Q: What does rev-vdW-DF2//r2SCAN+rVV10 give for the etch step (*Si)SiF3 + F(g) → *Si• + SiF4(g) (F• breaking the last Si-Si back bond; once the site has reacted with 2 F2) on F-terminated Si(110) with one F per top-layer Si atom (1.25 nm² cell) (remark: r2SCAN+rVV10 missed its lab check on barriers; no saddle was found; semilocal DFT tends to lower or remove radicals' barriers)?
A: The overall barrier including desorption (largest rise from any state to a later one) is 0.20 eV.

Q: What does HSE06 (relaxed in HSE06) give for a molecule of O₂ occupying an interstice in an amorphous oxide of In and Zn in the atomic ratio 1:1 (at a site beside a void where it rests at charge 0 as a triplet O2 molecule, with O bonded to In at 2.60 Å, and O bonded to Zn at 2.29 Å, Zn at 2.40 Å) (remark: a learned potential made the glass; not checked against measurements, and a related check on crystals missed; one site in one model)?
A: The Ec − ε(0/2-) is 0.46 eV.

Q: What does r²SCAN give for an O atom (bonded to 2 In, 1 Ga and 1 Zn at 1.92 to 2.30 Å) in amorphous phase of In-Ga-Zn-O with 4:2:3 cation stoichiometry (defect-free, quenched sample 4) (remark: such values missed their lab check; a learned potential made the glass)?
A: The ¹⁷O quadrupole coupling C_Q (eQV_zz/h) is 1.94 MHz and the quadrupolar asymmetry parameter ηQ is 0.46.

Task: estimate the ωB97M-V/C-PCM//B3LYP-D4 with no outer waters and a literature proton hydration energy result for the acid dissociation [MoCl(OH)₃(H₂O)₂] ⇌ [MoCl(OH)₄(H₂O)]⁻ + H⁺ in water (remark: the same calculation in ωB97M-V/SMD missed its lab check).
Answer: ionisation constant pKa at 25 °C 5.0

Q: What does transition-state theory on ωB97M-V//r2SCAN+rVV10 give for the reaction [C5H13O2Si]* + Ru(dmbd)(CO)3 → [C5H13O2Si]Ru(dmbd)(CO)2* + CO (Ru(dmbd)(CO)3 = tricarbonyl(2,3-dimethylbutadiene)ruthenium) at a full inhibitor layer of trimethoxy(propyl)silane (bound by Si(nPr)(OMe)3 + H* → SiC5H13O2* + CH4O; 2.8 per nm²), less one molecule per cell, on amorphous SiO₂ surface with an OH density of 4.1 nm⁻² (1.45 nm² cell, gas at 10 Pa) (remark: not checked against measurements; an unconfirmed saddle; one patch of a glass that a learned potential made; the slab has a lower form; with estimated vibrations)?
A: The common logarithm of the net per-site reaction rate in s⁻¹ at 150 °C, competition from other reactions ignored is -17.0, the common logarithm of the net per-site reaction rate in s⁻¹ at 250 °C, competition from other reactions ignored is -14.5 and the common logarithm of the net per-site reaction rate in s⁻¹ at 350 °C, competition from other reactions ignored is -12.7.

Task: estimate the HISS result for F on O's site in amorphous InGaZnO4 (at an O site originally bonded to Zn at 1.96 Å, In at 2.03 Å, In at 2.08 Å) (remark: a learned potential made the glass; not checked against measurements; one site in one model; the ion has left its site, so it's more like an interstitial near a neutral vacancy; includes a lasting rearrangement of the glass).
Answer: Ec − ε(1+/1-) 0.33 eV

Task: estimate the scalar-relativistic r2SCAN result for a pair of neutral Li and Rh atoms in vacuum (lowest electronic state found).
Answer: energy of the highest occupied orbital at an internuclear distance of 1.4 Å -3.37 eV, energy of the highest occupied orbital at an internuclear distance of 1.5 Å -4.26 eV, energy of the highest occupied orbital at an internuclear distance of 1.6 Å -4.01 eV, energy of the highest occupied orbital at an internuclear distance of 1.8 Å -3.78 eV and energy of the highest occupied orbital at an internuclear distance of 2 Å -3.97 eV

Task: estimate the HISS result for Cr on Ga's site in beta-Ga2O3 (space group C2/m) (on the Ga site with 4 O neighbours at a mean 1.84 Å, net spin 0 μB at charge +3 and 1 μB at charge +2) (remark: such values missed their lab check).
Answer: vertical photoluminescence energy for electron capture at charge +3 3.60 eV

Task: estimate the HISS result for V_Hf in monoclinic HfO₂ (net spin 0 μB at charge -2 and 1 μB at charge -3, in a metastable form at charge -3) (remark: one charge is never the lowest (negative U); a lower electronic state was found; the carrier changes its orbital on the way; one vibration describes it poorly; such barriers missed their lab check, and real ones can be far lower).
Answer: Marcus barrier for electron capture in charge state -2 0.01 eV

Task: estimate the r2SCAN ΔSCF on HSE06 geometries result for an O atom (bonded to 2 Zr at 2.05 to 2.18 Å and 1 Hf at 2.06 Å; 2.5 Å from the defect's centre; 2.9 Å into the orthorhombic Hf0.5Zr0.5O2 from the interface) at an O vacancy (charge -2; 1.8 Å into the orthorhombic Hf0.5Zr0.5O2 from the interface) in a stack of o-Hf₀.₅Zr₀.₅O₂(100) on a-SiO₂ (remark: atoms' shifts narrowly missed their lab check; one small model of the interface; the alloy is an ordered stand-in).
Answer: core-level O 1s binding-energy shift (relative to the mean line inside the orthorhombic Hf0.5Zr0.5O2 without the defect) -0.68 eV

Q: What does harmonic transition-state theory on optB88-vdW//rev-vdW-DF2 give for the reaction SiH3OCH(CH2N(CH3)2)(CH3)* → dmap* + SiH3* on Ni-terminated δ-Ni2Si(100) (axes b < a < c) (dmap: 1-dimethylamino-2-propoxide) (remark: the same calculation in rev-vdW-DF2 missed its lab check on barriers; it probably has a faster way to split)?
A: The log10(kf/s⁻¹) at 200 °C is -4.0, the log10(kf/s⁻¹) at 300 °C is -1.1, the log10(kf/s⁻¹) at 400 °C is 0.9, the log₁₀(k_−1/s⁻¹), reverse step, per site with θ = 1 for each reacting adsorbate, T = 300 °C is 0.3 and the log10 γ at 300 °C, γ = reaction probability per gas-surface collision is 0.0.

Task: estimate the r2SCAN+rVV10 result for AlCl₃ on 2×1-reconstructed Si₀.₅Ge₀.₅(100) with both atoms of each dimer capped by one H (coverage 0.82 per nm², intact) (remark: one random arrangement of the alloy).
Answer: net Bader charge of the adsorbate -0.03 e and change in vacuum level on adsorption 0.77 eV

Task: estimate the optB88-vdW//r2SCAN+rVV10 result for the reaction O-H* + MoCl5 → O-MoCl4* + HCl at a full inhibitor layer of acetic acid (bound by AcOH + OH* → C2H3O2* + H2O; 4.5 per nm²), less one molecule per cell, on hydroxylated m-ZrO₂(1̄11) with 4.5 × 10¹⁴ bridging OH/cm² (1.33 nm² cell) (remark: not checked against measurements).
Answer: ΔE, separated reactants → adsorbed products -1.43 eV and ΔE, separated reactants → separated products -1.13 eV

Task: estimate the r2SCAN+rVV10 result for AlN(10-10), with one OH on each top Al and one H on each top N, after adsorbing 6.5 HF per nm² (0.93 nm² cell) (remark: a rebuilt layer, which a real surface needn't reach; from a provisional projection; the starting surface has a lower form).
Answer: mean ICOHP per F–Al bond, added F with 1 Al neighbours -6.92 eV and ICOBI bond index of the F–Al bonds, averaged over added F with Al coordination number 1 0.53

Q: What does r²SCAN give for Ni_Zn in ZnSe (net spin 2 μB at charge 0 and 1 μB at charge -1) (remark: such energies were too low in their lab check)?
A: The vertical photoluminescence energy for electron capture at charge 0 is 0.17 eV, the optical ionization energy (vertical) for electron detrapping from charge -1 is 0.56 eV, the vertical photoluminescence energy for hole capture at charge -1 is 1.32 eV and the vertical optical transition energy for hole ionization at q = 0 is 1.70 eV.

Q: What does r²SCAN give for Sc_Al in AlAs?
A: The Bader charge on Sc for defect charge state q = 0 is 1.68 e.